First-principles data

## S4SnZr [P-3m1], 1 + 1 superlattice
r2SCAN+D3(BJ) results
mass density: 4.108 g/cm³
mean NN distance: 2.566 Å
a-axis lattice constant: 3.665 Å
cell parameter along the c axis: 11.76 Å
avg. distance from Sn to its 6 NNs: 2.570 Å
avg. distance from Zr to its 6 NNs: 2.562 Å